## Sc2Mg2Hf (I4/mmm)
DFT-r2SCAN results
absorption of a small sphere in water (400 to 700 nm): 18 μm²/μm³
absorption of a small sphere in water (700 to 1350 nm): 4.4 μm²/μm³

## TlSrAlF6 (Imma)
DFT-r2SCAN results
electron density of states mass: 1.7 m_e
effective density of conduction states at 300 K: 5.5e+19 per cm³
distance to the next conduction band: 0.64 eV
hole mass: 4.1 m_e
hole density of states mass: 6.6 m_e
effective density of valence states at 300 K: 4.2e+20 per cm³